Relaxed structures from a DFT study of the reaction C-H* + ZnEt2 → C-ZnEt* + C2H6 (ligand exchange on a hydrogen-ended surface) on diamond(111), with one H on each top C atom

They can include metastable forms and reference structures, such as a clean host or a free molecule. Learned potentials proposed many of the starting structures, and made any amorphous part.

A slab (C98H36Zn), relaxed in r2SCAN+rVV10 with the first 48 atoms held:
135
Lattice="10.0616 0 0 -5.0308 8.7136 0 0 0 25" pbc="T T F"
H 1.258 0.726 6
H 3.773 0.726 6
H 6.288 0.726 6
H 8.804 0.726 6
H 0 2.905 6
H 2.515 2.905 6
H 5.031 2.905 6
H 7.546 2.905 6
H -1.258 5.083 6
H 1.258 5.083 6
H 3.773 5.083 6
H 6.288 5.083 6
H -2.515 7.261 6
H 0 7.261 6
H 2.515 7.261 6
H 5.031 7.261 6
C 1.258 0.726 7.101
C 3.773 0.726 7.101
C 6.288 0.726 7.101
C 8.804 0.726 7.101
C 0 2.905 7.101
C 2.515 2.905 7.101
C 5.031 2.905 7.101
C 7.546 2.905 7.101
C -1.258 5.083 7.101
C 1.258 5.083 7.101
C 3.773 5.083 7.101
C 6.288 5.083 7.101
C -2.515 7.261 7.101
C 0 7.261 7.101
C 2.515 7.261 7.101
C 5.031 7.261 7.101
C 0 0 7.615
C 2.515 0 7.615
C 5.031 0 7.615
C 7.546 0 7.615
C -1.258 2.178 7.615
C 1.258 2.178 7.615
C 3.773 2.178 7.615
C 6.288 2.178 7.615
C -2.515 4.357 7.615
C 0 4.357 7.615
C 2.515 4.357 7.615
C 5.031 4.357 7.615
C -3.773 6.535 7.615
C -1.258 6.535 7.615
C 1.258 6.535 7.615
C 3.773 6.535 7.615
C 0 0 9.156
C 2.515 0 9.156
C 5.031 0 9.155
C 7.546 0 9.155
C -1.257 2.178 9.155
C 1.258 2.178 9.156
C 3.773 2.178 9.155
C 6.288 2.178 9.154
C -2.516 4.357 9.154
C 0 4.357 9.155
C 2.515 4.357 9.155
C 5.031 4.357 9.155
C -3.773 6.536 9.155
C -1.258 6.535 9.155
C 1.258 6.535 9.155
C 3.773 6.535 9.155
C 0 1.452 9.669
C 2.515 1.452 9.668
C 5.031 1.452 9.666
C 7.546 1.452 9.666
C -1.258 3.631 9.666
C 1.258 3.63 9.667
C 3.773 3.631 9.666
C 6.288 3.631 9.667
C -2.516 5.809 9.666
C 0 5.809 9.667
C 2.515 5.809 9.668
C 5.031 5.809 9.667
C -3.773 7.988 9.669
C -1.258 7.988 9.667
C 1.258 7.987 9.667
C 3.774 7.988 9.668
C 0.004 1.449 11.222
C 2.51 1.45 11.219
C 5.032 1.453 11.213
C 7.546 1.452 11.213
C -1.258 3.631 11.214
C 1.257 3.631 11.215
C 3.774 3.631 11.213
C 6.289 3.631 11.215
C -2.515 5.808 11.214
C 0 5.809 11.215
C 2.515 5.809 11.215
C 5.031 5.809 11.214
C -3.774 7.993 11.222
C -1.258 7.987 11.216
C 1.258 7.987 11.215
C 3.773 7.988 11.216
C 1.256 0.725 11.731
C 3.775 0.728 11.698
C 6.289 0.726 11.701
C 8.803 0.727 11.699
C -0.002 2.905 11.699
C 2.518 2.905 11.698
C 5.031 2.905 11.701
C 7.546 2.905 11.701
C -1.258 5.083 11.701
C 1.258 5.083 11.703
C 3.773 5.083 11.701
C 6.289 5.083 11.701
C -2.516 7.259 11.699
C 0 7.262 11.703
C 2.515 7.261 11.702
C 5.032 7.26 11.7
H 3.785 0.728 12.807
H 6.289 0.727 12.806
H 8.795 0.727 12.807
H -0.006 2.913 12.807
H 2.524 2.916 12.806
H 5.03 2.905 12.805
H 7.547 2.905 12.806
H -1.259 5.083 12.806
H 1.258 5.082 12.807
H 3.774 5.081 12.806
H 6.288 5.083 12.806
H -2.512 7.252 12.807
H 0 7.261 12.807
H 2.515 7.261 12.807
H 5.029 7.255 12.807
Zn 1.333 0.785 13.703
H 3.075 2.586 15.448
C 1.568 1.004 15.612
H 1.438 3.189 15.654
H 2.251 0.225 15.969
C 2.125 2.392 15.955
H 0.621 0.835 16.135
H 2.306 2.513 17.028
